DFT results

When KAl9O14 [P21/c] is calculated with r²SCAN, the band gap E_g neglecting spin-orbit coupling (r2SCAN) is 4.99 eV.

We ran r²SCAN on C2H11N9O8 [Cc] and found that its band gap E_g neglecting spin-orbit coupling (r2SCAN) is 3.39 eV.

We ran r²SCAN on MgAs₂ [P2₁/c] and found that its band gap E_g neglecting spin-orbit coupling (r2SCAN) is 0.70 eV.

When Rb3Tl2InCl6 [C2/m] is calculated with r²SCAN, the band gap E_g neglecting spin-orbit coupling (r2SCAN) is 3.25 eV.